DFT results

crystal & functional & remark & n-type barrier height [eV] & p-type barrier height [eV] \\
\hline
I4/mcm Ta5Si3(101) on Pnma Sr2Sn(100) & r2SCAN+rVV10 with HSE06 band edges & this method failed a lab check: a barrier's change between two metals on one substrate & -0.0121 & 0.540 \\
film of PdSi on Cd$_2$SeTe(110) & r2SCAN with HSE06 band edges & this method failed a lab check: a barrier's change between two contacts on one III–V crystal; this method failed a lab check: a barrier's change between two nitrides or other such compounds on Si or Ge & -0.105 & 1.20 \\